Calculated properties

| crystal | symmetry | functional | R(450 nm) [%] | R(550 nm) [%] | R(633 nm) [%] | R(650 nm) [%] |
|---|---|---|---|---|---|---|
| tetragonal NdNi2Si2 | I4/mmm | r²SCAN | 38 | 32 | 44 | 46 |